Simulation summary

| crystal | system | theory | remark | theoretical mean energy of the majority-spin In p level in the gap (above the valence band edge) [eV] | theoretical bottom of the majority-spin In p level in the gap (above the valence band edge) [eV] | theoretical top of the majority-spin In p level in the gap (above the valence band edge) [eV] | filling of the majority-spin In p level in the gap [%] | share on In of the majority-spin In p level in the gap [%] |
|---|---|---|---|---|---|---|---|---|
| 4H-SiC:In (P63mc, [In] = 1.3×10²¹ cm⁻³, 2.78% of C sites) | periodic array of neutral dopants, site beside 4 Si (hexagonal), at the undoped r2SCAN lattice, site symmetry 3m, no spin-orbit coupling | r2SCAN | not checked against measurements; another form is close in energy, and other methods may prefer it | 1.41 | 0.89 | 2.06 | 95 | 32 |
| 4H-SiC:In (P63mc, [In] = 3.0×10²¹ cm⁻³, 6.25% of C sites) | periodic array of neutral dopants, site beside 4 Si (hexagonal), at the undoped r2SCAN lattice, site symmetry 3m, no spin-orbit coupling | HSE06 on r²SCAN geometries | not checked against measurements; another form is close in energy, and other methods may prefer it | 2.19 | 1.76 | 2.67 | 95 | 33 |